First-principles data

DFT-r2SCAN run on Hf₆Nb₄₃Ge₂₃ in No. 6, neutral niobium vacancy defect (VNb) finished: change in total cell magnetization due to one vacancy = 0.00 μ_B